Simulation summary

| Crystal | Space group | Method | Estimated energy of the first Ce³⁺ 4f–5d absorption band [eV] |
|---|---|---|---|
| Al3O14Si2Sr3Ta | No. 150 | r2SCAN+U ΔSCF, scaled to measurement | 3.73 |
| Br4I2Na3Y | No. 14 | r2SCAN+U ΔSCF, scaled to measurement | 3.33 |